YVO4 (C2/c), tantalum on the yttrium site, on 1 of 4 sublattice sites by DFT (PBEsol) (remark: doubtful: it relaxed to a cell whose proportions differ from the given one's by over 8%) => total spin moment ms of the cell 1.999 Bohr magnetons, largest local magnetic moment (spin contribution) 0.671 Bohr magnetons
AgZn2InTe4 (I-42m), lead on the indium site, on 1 of 4 sublattice sites by r2SCAN+rVV10 (remark: doubtful) => total spin moment ms of the cell 0.491 Bohr magnetons, largest local magnetic moment (spin contribution) 0.060 Bohr magnetons
L12 CrPt3 (Pm-3m), Ca substituting for Cr, 1 in 8 by hybrid DFT (HSE06) (remark: doubtful) => total spin moment ms of the cell 22.92 Bohr magnetons
Li5PS (P4/mmm), Ge substituting for P, 1 in 8 by DFT (PBEsol) (remark: doubtful) => total spin moment ms of the cell 0.256 Bohr magnetons, largest local magnetic moment (spin contribution) 0.057 Bohr magnetons